Simulation summary

Compound & System & Method & Remark & Result \\
\hline
oxygen-vacancy–nitrogen complex near the interface of an amorphous SiO2 film on amorphous InGaZnO4 & z = 1.3 Å into amorphous InGaZnO4, with z = 0 at interface 1 & HSE06 & one site in one model; a metastable level; the glass itself may hold the carrier; the passivant doesn't stay bonded at the defect; includes a wider rearrangement of the stack; this method missed its lab check & Fermi level above the amorphous InGaZnO4 VBM at which charge states +3 and +2 have equal formation energy 1.83 eV \\
oxygen-vacancy–sulfur complex near the interface of an amorphous Al2O3 film on amorphous InGaZnO4 & z = 1.5 Å into amorphous InGaZnO4, with z = 0 at interface 1 & HSE06 & one site in one model; the glass itself may hold the carrier; this method missed its lab check & Fermi level above the amorphous InGaZnO4 VBM at which charge states +2 and 0 have equal formation energy 1.89 eV \\
oxygen interstitial near the heterointerface of an amorphous HfO2 film on amorphous InGaZnO4 & site in a-InGaZnO4 at 1.4 Å from interface no. 1, bound to 1 O in the +2 state and to 1 Ga plus 3 Zn in the -2 state & r2SCAN & one site in one model; a metastable level in HSE06; the glass itself may hold the carrier; includes a wider rearrangement of the stack; the defect moves or rebonds away from this site; the same calculation in HSE06 missed its lab check & Fermi level above the amorphous InGaZnO4 VBM at which charge states 0 and -1 have equal formation energy 1.37 eV; Fermi level above the amorphous InGaZnO4 VBM at which charge states -1 and -2 have equal formation energy 1.11 eV \\